Computed values

Crystal; Space group; Functional; Density of states within about 0.2 eV of the Fermi energy [states/eV per atom]
tetragonal AuIn4Y5; P4/mmm; TPSS; 0.717